HfSe2 [I41/amd] by DFT-PBE (remark: without LO-TO splitting) → top zone-centre optical mode 199 cm^-1